DFT results

At the HSE06 at r2SCAN's lattice level, a B atom occupying a C lattice site neighboring a P atom occupying a Si lattice site in 4H-CSi (4H polytype, charge 0, C3v symmetry) shows a ⟨d(P–C)⟩ over 3 C neighbors of the defect P of 1.833 angstrom and a d(B–P) at the defect of 1.851 angstrom.